DFT results

| formula | space group | system | method | remark | surface energy [J/m²] |
|---|---|---|---|---|---|
| Ti4AgAl5 | P4/mmm | (110) face, d_slab = 4.0 Å | DFT (PBEsol) | - | 1.71 |
| ScZrSnC | P63mc | (11-20) face, d_slab = 6.7 Å | GAM | doubtful: it includes the strain energy of another functional's geometry | 1.81 |
| Mg8Pd2Sn3 | Cmmm | (100) face, d_slab = 8.7 Å | optB86b-vdW | doubtful: it includes the strain energy of another functional's geometry | 0.68 |
| CoNi5Cu4 | P4/mmm | (110) face, d_slab = 7.0 Å | EAM (force field) | - | 1.73 |
| RuPdP | F-43m | (110) surface, 3.9 Å film | r2SCAN meta-GGA | - | 1.70 |
| Nb2W4Mo3 | P-3m1 | (0001) face, d_slab = 8.2 Å | WC | doubtful: it includes the strain energy of another functional's geometry | 3.29 |
| Sr6Pt2Pd | P-31m | (10-11) face, d_slab = 14.1 Å | DFT-LDA | doubtful: it includes the strain energy of another functional's geometry | 0.73 |
| FePd6Zn5 | C2/m | (100) face, d_slab = 13.0 Å | HSE06 hybrid DFT | doubtful: it includes the strain energy of another functional's geometry | 1.24 |